DFT results

Within SevenNet-l3i5 (machine-learned potential), FeCuSi in Cmcm, #63 (at 16 GPa) is found to have an average volume per atom of 10.8 A^3/atom.

Within PET-OMAD-S (machine-learned potential), NiPtBi3 in P21/m, #11 (ε_[001] = +0.75%, uniaxial) is found to have an average volume per atom of 23.0 A^3/atom.